Simulation summary

HSE06 gives the Ti_Al–S_N complex in wurtzite aluminium nitride (charge +1, spin 1/2, about Cs symmetry, nucleus: Al with 4 N at 1.86 to 1.91 Å, 3.26 Å from the atom with the most spin, mean of 2 alike) (remark: the isotropic part lacks core polarization) an isotropic component of the aluminum-27 hyperfine interaction of 4.79 MHz and a ²⁷Al dipolar hyperfine coupling b (A∥ = a_iso + 2b) of 0.76 MHz. r2SCAN predicts that the S_N–C_N complex in c-boron nitride (minimum-energy configuration at every charge state) (remark: not checked against measurements) has a lowest eigenvalue of the elastic dipole tensor in charge state 0 (positive for lattice expansion) of 26.5 eV, a median of the three elastic dipole tensor eigenvalues for the defect with charge 0 (positive when the crystal tends to expand) of 27.0 eV and an elastic dipole tensor, max. principal value (q = 0, > 0 for expansion) of 27.3 eV. CCSD(T)//ωB97X-D3(BJ) gives the gas-phase dissociative ionization e⁻ + SnCl(NMe2) → SnCl + NMe2⁺ (rearranged) + 2 e⁻ (remark: not checked against measurements) a minimum energy thermochemically required for the reaction at 0 K of 8.61 eV. LDA predicts that monolayer CdCl2 sliding on monolayer ZrSe2 from the antiparallel AbC AcB to the antiparallel AbC BaC configuration (bottom-up stacking notation, uppercase anions, strained into a commensurate 1×1 cell) (remark: not checked against measurements) has a theoretical interlayer shear strength, sliding out of AbC AcB stacking of 338 MPa. r2SCAN predicts that Cl diffusion in bulk Ru (remark: this method missed its lab check) has an energy of substitutional Cl above the most favourable Cl configuration there of 0.00 eV, an energy of the Cl–vacancy pair on the Ru lattice sites above the Cl ground-state configuration there of 1.20 eV and a ΔE_int for Cl (interstitial or interstitialcy, relative to the most stable Cl state there) of 3.12 eV. DD-RSH-CAM predicts that K_Mg in magnesium aluminium oxide spinel in Fd-3m, #227 (remark: a further charge may be stable; this method missed its lab check) has a maximum stable charge state, q_max of 3 e and a minimum stable charge state of -1 e. HSE06 gives W_Hf in hafnium zirconate in Pc, #7 (polar orthorhombic phase, Hf and Zr in alternate (001) planes, charge 0, spin 1, about C1 symmetry, nucleus: O with 1 W at 2.04 Å, 1 Hf at 2.13 Å and 1 Zr at 2.16 Å, 2.04 Å from the atom with the most spin) an isotropic hyperfine interaction with the oxygen-17 nucleus of 2.14 MHz, a uniaxial hyperfine constant b of the oxygen-17 nucleus (A∥ = a + 2b) of 2.39 MHz, a ¹⁷O quadrupolar coupling constant CQ of 2.88 MHz, an electric field gradient asymmetry parameter of 0.84, an atomic spin population (Voronoi partitioning) of 0.075 electrons and a s-projected spin magnetization within the atom's PAW sphere of -0.001 electrons. LAK on r2SCAN geometries gives a Zn atom (bonded to 3 O; to 4 O without the defect; 1.90 Å from the defect) at an O vacancy (charge 0; the missing O was bonded to 4 Zn; nearest metals Zn at 1.5 Å, Zn at 1.8 Å, Zn at 1.9 Å, Zn at 2.5 Å and Zn at 3.3 Å) in amorphous ternary oxide containing gallium and zinc in a mole ratio of 1 to 5 (remark: such values missed their lab check; a learned potential made the glass) a ⁶⁷Zn quadrupolar coupling constant C_Q of -13.6 MHz. optB88-vdW//rev-vdW-DF2 gives the decomposition of surface-bound CHCOH to surface-bound CCOH and hydrogen adatom on Ir(100) (remark: the same calculation in rev-vdW-DF2 missed its lab check) a reaction barrier measured from the adsorbed reactant of 1.16 eV and a transition-state energy referenced to the vapor-phase reactant of -3.08 eV. LDA predicts that polar Pca2₁ Hf0.5Zr0.5O2 with cation-site fractions of 6.25% Sc and 3.12% W (cell relaxed to zero stress, single Zr15Hf14Sc2WO64 SQS, all units switched together via the tetragonal structure) (remark: the same calculation in r2SCAN+rVV10 missed its lab check; real films switch at far lower fields) has a forward intrinsic coercive field (maximum-slope estimate from the switching path) of 13.9 MV/cm and an Ec,int from the path's maximum slope, backward direction of 14.1 MV/cm. r2SCAN gives a Ga atom (bonded to 4 O; to 5 O without the defect; 2.16 Å from the defect) at an O vacancy (charge +2; the missing O was bonded to 3 Ga; nearest metals Ga at 1.9 Å, Ga at 2.2 Å, Ga at 2.6 Å, In at 2.8 Å and Ga at 3.1 Å) in amorphous ternary oxide containing indium and gallium in a mole ratio of 1 to 2 (remark: such values missed their lab check; a learned potential made the glass; includes a lasting rearrangement of the glass; the sign means little, as η is near 1) a nuclear quadrupole coupling constant C_Q of ⁷¹Ga of -22.0 MHz and a quadrupolar asymmetry parameter ηQ of 0.91. r2SCAN with HSE06 band edges predicts that Re_Zn in zinc blende ZnSe (μ_Re − μ_Re(elemental) = 0 eV, μ_Zn − μ_Zn(elemental) = 0 eV) (remark: the defect may not keep this charge in a larger cell; an unsure finite-size correction; not checked against measurements) has an energy of formation for net charge +4 with the electron chemical potential at the VBM of 3.30 eV.